Simulation summary

wurtzite GaN (space group P63mc), interstitial Ir, in its lowest form at each charge | HSE06 (remark: not checked against measurements) | transition level ε(0/1+) measured from the VBM 2.27 eV | pressure coefficient of the (+1/0) transition level relative to the valence band maximum 5 meV/GPa | pressure coefficient of EC − ε(+1/0) 33 meV/GPa
pentamolybdenum trisilicide (Mo5Si3) (space group I4/mcm), C substituting for Mo in an off-center position, molybdenum site at Wyckoff position 4b | r²SCAN (remark: not checked against measurements) | ΔEf relative to the most stable C site (Mo-rich limit set by E_f = 0 for a native defect) 1.90 eV | ΔEf relative to the most stable C site (Si-rich limit set by E_f = 0 for a native defect) 0.00 eV | relative formation energy of C (most stable site = 0) at chemical potentials midway between the two limits 0.52 eV
a-InGaZnO4 (cooling rate 270 K/ps), O atom (neighbours Zn at 1.88 Å (which has 4 O), Zn at 1.99 Å (5 O), In at 2.09 Å (6 O), In at 2.21 Å (6 O); 2.34 Å from the defect) at interstitial H (charge 0; as H on metal; nearest metals Zn at 1.8 Å, Ga at 2.0 Å, Zn at 2.7 Å, In at 3.1 Å and Ga at 3.1 Å) | HSE06 on r2SCAN geometries (remark: a learned potential made the glass; the structure isn't a minimum in HSE06; this form is never the stable one in HSE06) | atomic s spin population ρs in the PAW sphere 0.004 electrons | l = 1 projected spin population in the atom's PAW augmentation sphere 0.089 electrons
gaseous W(CO)4(CNMe)⁺, doublet, cation of: tetracarbonyl(methyl isocyanide)tungsten | ωB97X-D3(BJ) | shortest center-to-ligand W-C distance 1.995 Å | maximum centre-to-ligand W–C distance 2.174 Å | minimum bond angle θ(C–W–C) 89 deg | θ_max(C–W–C) 179 deg
gaseous HC3N, name: cyanoacetylene | ωB97M-V//ωB97X-D3(BJ) | C 2p AO contribution to the excess-electron MO (optimized anion) 66 % | N 2p AO contribution to the excess-electron MO (optimized anion) 13 % | C 2s AO contribution to the excess-electron MO (optimized anion) 10 % | residual weight of the relaxed anion's extra-electron orbital after projecting out the occupied free-atom shells 9 % | r.m.s. radius of the attached electron's orbital in the geometry-optimised anion 1.9 Å
amorphous In2O3, O atom (bonded to 3 In; 3.86 Å from the defect) at interstitial H (charge +1; as a hydroxyl; nearest metals In at 2.7 Å, In at 2.7 Å, In at 2.8 Å, In at 3.1 Å and In at 3.3 Å) | r²SCAN (remark: such values missed their lab check; a learned potential made the glass; includes a lasting rearrangement of the glass) | oxygen-17 quadrupolar coupling C_Q 4.58 MHz | η (EFG) 0.47
gaseous SiHClI, name: chloroiodosilyl radical | B2GP-PLYP-D3(BJ)//ωB97X-D3(BJ) | first adiabatic ionization energy 7.52 eV
the aqueous cleavage of the Si-O bond of SiH2(OH)-OSiH3 (a cluster model of hydrogen silsesquioxane) by water, 3 further explicit waters, in pure water, associative path | ωB97M-V/SMD//B3LYP-D4 (remark: this method missed its lab check) | in vacuo electronic energy contribution to the free energy of activation at 25 °C 30.5 kJ mol⁻¹ | continuum solvation component of the Gibbs free energy barrier at 25 °C -7.2 kJ mol⁻¹ | ZPE correction to the activation free energy at 25 °C 13.2 kJ mol⁻¹ | thermal enthalpy component of the free energy barrier at 25 °C -6.0 kJ mol⁻¹ | entropy correction (-TΔS) to the Gibbs activation energy at 25 °C 55.9 kJ mol⁻¹
gaseous Ni(dmap)2⁻, doublet, anion of: bis(1-dimethylamino-2-propoxo)nickel | ωB97X-D3(BJ) | zero-point energy 9.321 eV
hydroxylated α-cristobalite SiO2(101) (single silanols, 4.9 OH/nm²), reaction O-Zr(C5H5)(NMe2)2* + NH2 → O-Zr(C5H5)(NMe2)(NMeCH2)* + NH3 (hydrogen abstraction by a radical; following O-H* + ZrCp(NMe2)3 → O-Zr(C5H5)(NMe2)2* + HNMe2; the grafted Zr is bonded to one O of the surface), periodic cell with a 1.63 nm² cross section | RPBE//r2SCAN+rVV10 (remark: not checked against measurements) | reaction energy from separated reactants to separated products -0.93 eV | E(separated products) − E(separated reactants) at the best site found -1.00 eV | pre-desorption reaction energy E_rxn (vs. separated reactants) -1.21 eV | energy cost of releasing the product molecule from the surface into the gas phase 0.28 eV
clean TiN(100) slab, surface Ti atom (bonded to 5 N, and to Cl of the adsorbate; 0.1 Å above the adsorbate-free surface's top heavy atom; one of 2 alike) beside reacted Cl2 (split into 2 × Cl (on Ti)), adsorbed at an areal density of 0.86/nm² | r2SCAN ΔSCF on r2SCAN+rVV10 geometries (remark: its lab check passed, but had no case like this; other products may be lower) | Ti 2p3/2 relative binding energy (substrate line set to zero) 0.62 eV | Ti 2p3/2 BE shift from the substrate line (initial-state part only) 0.69 eV | Ti 2p3/2 final-state shift vs. the substrate line -0.07 eV
(Zn, Si)-codoped w-Al0.75Sc0.25N with Zn on 2.08% and Si on 2.08% of cation sites, zero external stress, single Al34Sc12SiZnN48 SQS cell, lowest-lying free (unconstrained) switching path found, 48-f.u. cell | LDA (remark: not checked against measurements) | polarization switching barrier 73.7 meV per formula unit
gas-phase dissociative electron attachment e⁻ + ZnEt(SMe) → Zn(SMe) + C2H5⁻ | CCSD(T)//ωB97X-D3(BJ) (remark: not checked against measurements) | thermodynamic threshold (T = 0 K) 3.20 eV
fluorine-passivated Si(100)-2×1 surface with a single F on every dimer atom, C atom (in C2H6Al; bonded to 3 H and Al; one of 2 alike) of reacted AlMe3 (split into C2H6AlF (with F from the slab, on F) and CH3 (on Si)), adsorbed at an areal density of 0.85/nm² | HSE06 ΔSCF on r2SCAN+rVV10 geometries (remark: not checked against measurements; other products may be lower) | C 1s core-level shift (CLS) referenced to C coordinated by 3 H and Al in the free AlMe3 molecule -0.47 eV
bare Ru(0001) slab, H2O adsorbed on a full inhibitor layer of bis(dimethylamino)dimethylsilane (bound by SiMe2(NMe2)2 → SiC6H17N2* + ½ H2; 1.9 per nm²), 10 Pa gas pressure, 1.57 nm² cell | transition-state theory on r2SCAN+rVV10 (remark: this method missed its lab check on layers' densities and losses; the reference surface relaxed to a lower form) | log10 of the equilibrium fractional coverage of the molecular (non-dissociated) precursor state at 250 °C, ignoring its reactions -6.6
bulk InP (F-43m) in which C substitutes for 6.25% of the In (N_C = 1.2×10²¹ cm⁻³), periodic array of neutral dopants, at the undoped r2SCAN+rVV10 lattice, site symmetry 3m, no spin-orbit coupling | r²SCAN (remark: not checked against measurements; another form is close in energy, and other methods may prefer it) | magnetic moment per dopant atom 1 Bohr magnetons | local magnetic moment of C 0.33 Bohr magnetons | mag. moment on the atoms bonded to C 0.03 Bohr magnetons
HNMe2 adsorbed on bare monoclinic HfO2(-111), molecular adsorbate, areal density 0.76 nm⁻² | r2SCAN+rVV10 | net charge of the adsorbed species by Bader partitioning 0.08 e | adsorption-induced change in vacuum level, ΔE_vac -0.66 eV
the gas-phase insertion BBr3 + SiCl2 → BBr2SiBrCl2 | PW6B95-D3(BJ)//ωB97X-D3(BJ) (remark: the same calculation in ωB97M-V missed its lab check on activation energies) | activation enthalpy at 298 K relative to the separated reactants on the singlet surface -7.9 kJ mol⁻¹
amorphous mixed oxide of indium, gallium and zinc in the atomic proportions 5:1:6, In atom (neighbours O at 2.05, 2.06, 2.07 and 2.10 Å; nearest metal Ga at 3.16 Å; 2.16 Å from the defect) at an O vacancy (charge +1; the missing O was bonded to 2 In and 2 Zn; nearest metals In at 2.0 Å, Zn at 2.1 Å, In at 2.2 Å, Zn at 2.6 Å and Ga at 3.6 Å) | HSE06 on r2SCAN geometries (remark: a learned potential made the glass; this form is never the stable one in HSE06) | atomic s spin population ρs in the PAW sphere 0.009 electrons | l = 1 projected spin population in the atom's PAW augmentation sphere 0.004 electrons | d-projected spin population within the atomic PAW sphere 0.004 electrons
a free-standing (010) film of 6 cation layers cut from monoclinic (P21/c) ZrO2, with 2 NH3 taken up on each face per 27 Å² cell | one-shot HSE06 on r2SCAN+rVV10 orbitals and geometries (remark: not checked against measurements) | surface energy (mean of both faces, relative to the crystal and free NH3 at 0 K) 0.8 J m⁻² | ΔE vs. bulk m-phase (P21/c) and free NH3 at 0 K 213.1 meV per cation | mean NH3 uptake energy per molecule, relative to the adsorbate-free film (negative if downhill) -0.444 eV
Sn(NMe2)4 adsorbed on AlN(0001), with NH2 on three in four of the top Al atoms and NH3 on the rest, molecular adsorbate, areal density 1.00 nm⁻² | ωB97M-V//r2SCAN+rVV10 (remark: not checked against measurements; the slab has an unscreened polarization field) | adsorption energy E_ads (negative = exothermic) -0.82 eV
an O vacancy holding one H in amorphous Ga-Zn oxide (Ga:Zn = 5:1), mean over 17 sites with 3 Ga around the site, Fermi level at the conduction band minimum, against ½O2 and ½H2 | HSE06 (remark: a learned potential made the glass; not checked against measurements) | E_f (q = +1) 4.16 eV | E_f (q = -1) 4.32 eV
Nb (space group Im-3m), Pt migration by the vacancy mechanism, path: the lowest for long-range travel, on Nb's site, paired with a vacancy of Nb | PBEsol (remark: an unconfirmed saddle) | diffusion barrier 1.50 eV
amorphous In-Ga-Zn oxide (In:Ga:Zn = 3:1:1), O atom (bonded to 2 In and 1 Zn; 3.09 Å from the defect) at interstitial H (charge -1; as H on metal; nearest metals In at 1.9 Å, In at 1.9 Å, Ga at 2.7 Å, Zn at 3.0 Å and Zn at 3.0 Å) | r²SCAN (remark: such values missed their lab check; a learned potential made the glass; usually not the lowest form at this charge; includes a lasting rearrangement of the glass) | oxygen-17 quadrupolar coupling C_Q 2.33 MHz | η (EFG) 0.46
amorphous In-Ga-Zn oxide (In:Ga:Zn = 1:1:2), O atom (bonded to 3 In; 3.34 Å from the defect) at an O vacancy (charge 0; the missing O was bonded to 1 In, 1 Ga and 2 Zn; nearest metals Zn at 1.6 Å, Zn at 1.7 Å, In at 2.1 Å, Ga at 2.9 Å and Ga at 3.7 Å) | HSE06 on r2SCAN geometries (remark: such values missed their lab check; a learned potential made the glass; includes a lasting rearrangement of the glass) | oxygen-17 quadrupolar coupling C_Q 3.57 MHz
zinc-blende InP (space group F-43m), interstitial O | DD-RSH-CAM | shortest O–P separation, defect charge 0 1.57 Å
bare Cu(111) vs. a-TiO2 (4.1 OH/nm²), initial uptake of HfCl4 after the inhibitor trimethoxy(propyl)silane (100 Pa; a full layer wherever it stays), gas-phase precursor at a pressure of 10 Pa | transition-state theory on optB88-vdW//r2SCAN+rVV10 (no better than guessing on published processes) (remark: r2SCAN+rVV10 missed its lab check on sticking probabilities; first steps on ideal surfaces, not a film's selectivity; one patch of a glass that a learned potential made; the limits are for a further step that takes 1 s or no time; this approach missed its lab check on selectivity; uptake on TiO2 is rough) | lower limit of log10 of the uptake-rate ratio Cu(111)/TiO2 at 150 °C -8.0 | lower limit of log10 of the uptake-rate ratio Cu(111)/TiO2 at 250 °C -9.0 | lower limit of log10 of the uptake-rate ratio Cu(111)/TiO2 at 350 °C -9.4 | upper bound on log10 of the uptake-rate ratio, Cu(111) to TiO2, at 150 °C 0.1 | upper bound on log10 of the uptake-rate ratio, Cu(111) to TiO2, at 250 °C 0.6 | upper bound on log10 of the uptake-rate ratio, Cu(111) to TiO2, at 350 °C 1.2
Si-terminated CoSi2(111) slab with Mo substituted at one Si site 6.1 Å below the surface | RPBE on rescaled rev-vdW-DF2 geometries (remark: the same calculation in rev-vdW-DF2 missed its lab check on pure metals; the thin clean slab is slightly more stable with its upper planes slid) | E_sub (Mo replacing Si, solid Mo and Si as references) 0.49 eV
reaction Al(N(CH3)2)* → Al* + N(CH3)2* on Al-terminated γ-TiAl(110) | r2SCAN+rVV10//rev-vdW-DF2 (remark: the same calculation in rev-vdW-DF2 missed its lab check; the slab's lower magnetic state isn't used) | forward barrier Ea,fwd, referenced to the adsorbed reactant 1.17 eV
dissociation of adsorbed Ta(CH3)2Cl into Ta(CH3)2* and Cl* on Si-terminated TaSi2(10-12) | harmonic transition-state theory on RPBE//rev-vdW-DF2 (remark: the surface itself rearranges) | base-10 logarithm of the forward reaction rate constant in s⁻¹ at 200 °C 7.8 | base-10 logarithm of the forward reaction rate constant in s⁻¹ at 300 °C 8.8 | base-10 logarithm of the forward reaction rate constant in s⁻¹ at 400 °C 9.5
copper (Cu) (space group Fm-3m), substitutional-interstitial Ti-C pair (Ti on the Cu site), cell with 108 lattice sites, defect–defect distance 4.08 Å, 1 bridging host atom, C 6-fold coordinated to Cu | r²SCAN | relaxation volume change ΔV_rel on pairing 0.3 Å^3 | max. displacement of a matrix atom 0.15 Å | Ti Bader charge 1.39 e | nearest Ti–Cu separation 2.54 Å | distance of the titanium atom from its nominal lattice position 0.03 Å | C Bader charge -0.94 e
pristine α-Al2O3(1-102), etch step HF(g) → F (on 1 Al) + H (on 1 O) (HF splitting its H-F bond, starting over Al and O), periodic slab with a lateral area of 1.22 nm² | HSE06-D3(BJ)//r2SCAN+rVV10 (remark: not checked against measurements) | relative energy of the product (separated reactants = 0) -2.11 eV